decomposition of surface-bound (CH3)3CNH2 to surface-bound (CH3)3CNH and H on Mo(110) with 10.7 coadsorbed O atoms per nm², cell cross-section 1.12 nm^2
functional: harmonic transition-state theory on RPBE//rev-vdW-DF2
remark: the layer has a lower arrangement that the search missed; the barrier may be too high, as the path starts above the reactants' lowest state; the layer rearranges into a higher form than its reference, and a lower one may exist; may be too fast, as any rise to the separated fragments isn't counted
log10 of the forward rate coefficient in s⁻¹ at 200 °C: -2.5
log10 of the forward rate coefficient in s⁻¹ at 300 °C: 0.2
log10 of the forward rate coefficient in s⁻¹ at 400 °C: 2.1